DFT results

When ordered Al0.25In0.5Ga0.25As (P-42m) is calculated with rSCAN, the mean electron mass is 0.05 m_e. We ran PBEsol+SOC on Al3PAs2 (Imm2) (-2% uniaxial strain along [010]) and found that its mean electron mass is 0.31 m_e. When Sr3ZrTi2O9 (P4/mmm) (+1% biaxial strain in the (110) plane) is calculated with r²SCAN, the mean electron mass is 0.69 m_e. We ran r²SCAN on SiO2 (P6222) (+2% uniaxial strain along [0001], other dimensions held) and found that its mean electron mass is 0.52 m_e. When SiO2 (amorphous) is measured, the electron mass is 0.5 m_e (film, tunnelling effective mass, thermally grown thin oxide, Fowler-Nordheim tunnelling). We ran AM05 on a 2D form of AgSbBr4 and found that its mean electron mass is 0.46 m_e. When Sc5GaN6 (C2/m) (+3% shear strain between [001] and [010]) is calculated with GGA-PBE (remark: doubtful: the gap is so narrow that the bands may be inverted), the mean electron mass is 0.24 m_e. We ran GGA-PBEsol on ordered Cs0.5Na1.5S (C2/m) and found that its mean electron mass is 0.30 m_e. We ran GFN1-xTB (tight binding) on GaB4P5 (Cm) (-1.2% biaxial strain in the (001) plane) and found that its mean electron mass is 0.43 m_e. When Li2CaTa2O7 (I4/mmm) is calculated with GGA-PBE, the mean electron mass is 0.44 m_e. When ordered SbOBr0.5I0.5 (P4mm) is calculated with LDA, the mean electron mass is 0.36 m_e. When a sheet of CdI2 is calculated with GGA-PBE, the mean electron mass is 0.49 m_e. When SnSi4Ge5 (I-4) (+1.6% uniaxial strain along [001]) is calculated with r²SCAN, the mean electron mass is 0.26 m_e. When MgCdHg2Te4 (Pmm2) is calculated with GGA-PBE (remark: doubtful: the gap is so narrow that the bands may be inverted), the mean electron mass is 0.03 m_e. When ordered Mg0.5Zn0.5Cl2 (C2/m) (-0.8% biaxial strain in the (100) plane) is calculated with PBE+D3(BJ), the mean electron mass is 0.47 m_e. We ran PW91 on ordered AgTa0.5Nb0.5O3 (R3) and found that its mean electron mass is 0.68 m_e. When ordered Ga0.5Al0.5N (Pmc21) (-1% uniaxial strain along [010]) is calculated with GGA-PBE, the mean electron mass is 0.24 m_e. When ordered GeS0.25Se0.75 (Pm) is calculated with GLLB-SC, the mean electron mass is 0.27 m_e. When ordered Sn0.25Ge0.25Si0.5O2 (P3) (at 4 GPa) is calculated with r²SCAN, the mean electron mass is 0.56 m_e. When ordered Sn0.5Ge0.5S0.5Te0.5 (R3m) is calculated with r²SCAN, the mean electron mass is 0.23 m_e. When InAlBN3 (Cmcm) is calculated with rev-vdW-DF2, the mean electron mass is 0.31 m_e. We ran r²SCAN on GeSi6C7 (R3m) and found that its mean electron mass is 0.41 m_e. We ran rev-vdW-DF2 on moschelite (HgI) and found that its mean electron mass is 0.18 m_e. We ran GGA-PBEsol on ordered Ga0.75Al0.25P0.75As0.25 (R3m) (-1.5% biaxial strain in the (11-20) plane) and found that its mean electron mass is 0.39 m_e. We ran GGA-PBE on SnSi2O6 (C2) and found that its mean electron mass is 0.60 m_e.